## Pt8ZrSn7 (P-6m2), far pair
r2SCAN+SOC results
density of states within about 0.4 eV of the Fermi level: 0.408 states/eV per atom

## Cu₂NiPt (I4/mmm), point defect Fe_Ni, 1 out of 8
BEEF-vdW results
remark: doubtful: it includes the strain energy of another functional's geometry
substitution energy: -0.2 eV

## B₄Ir₃Rh₃Sc₂ (P2/m), point defect Pt_Rh (site 1 of 3), 1 out of 6
SOGGA11 results
substitution energy: 0.1 eV

## Au₂CuTe₄ (C2/m), point defect Br_Te (7-fold site), 1 out of 16
HISS results
density of states within about 0.4 eV of the Fermi level: 0.381 states/eV per atom

## AuIn₄PdSr₂ (Amm2), (010)-oriented surface, d_slab = 11.4 Å
r2SCAN results
surface energy: 0.9 J/m2

## AlAs₃Ga₂ (R3)
LDA results
calculated widest gap near the Fermi level: 0.568 eV
calculated gap between filled and empty levels: 0.568 eV

## BPt₂ (P6₃/mmc), point defect In_Pt, 1 out of 16
r2SCAN results
density of states within about 0.4 eV of the Fermi level: 0.381 states/eV per atom

## F₆LaNaSr (P3)
PBEsol results
bulk modulus: 69 GPa

## Nb₂TaW₈ (C2/m)
r2SCAN results
lattice constant a: 16.33 Å
lattice constant b: 3.193 Å
lattice constant c: 7.157 Å
density: 16.94 g/cm³
mean distance to the nearest neighbour: 2.751 Å
β of the conventional cell: 105.2 °

## Pd2AgS3 (P-3m1), neutral S vacancy, 36-atom cell, from the pure elements
HSE06 results
remark: doubtful: it includes the strain energy of another functional's geometry
formation energy: 1.3 eV

## YScGe4 (P2/c)
PBEsol results
density of states within about 0.4 eV of the Fermi level: 0.392 states/eV per atom

## Sn7Ge9 (Cm), neutral Ge vacancy (site 3 of 9), 48-atom cell
r2SCAN results
largest shift of a host atom: 2.116 Å

## BeSTe₂Zn₂ (P6₃mc), (10-10)-oriented surface, d_slab = 10.4 Å
r2SCAN+rVV10+SOC results
remark: doubtful: it includes the strain energy of another functional's geometry
surface energy: 0.4 J/m2

## Ti4SnTe8 (R-3m), neutral N interstitial, 26-atom cell
PBEsol results
remark: doubtful
net spin moment of the cell: 0.124 μB
largest spin moment on one atom: 0.156 μB

## MoPt₂W (P4/mmm), point defect V_Pt⁰, supercell size: 32 atoms
SOGGA results
remark: doubtful: the average over energy may be far from the value at the Fermi level itself, and can even change the other way
density of states within about 0.4 eV of the Fermi level: 0.759 states/eV per atom

## AlCoFe₄ (P4/mmm), point defect Al_Fe⁰ (14-fold site), supercell size: 24 atoms
r2SCAN+rVV10 results
density of states within about 0.4 eV of the Fermi level: 0.551 states/eV per atom
spin polarisation near the Fermi level: -44.01 %
net spin moment of the cell: 44.8 μB
largest spin moment on one atom: 2.892 μB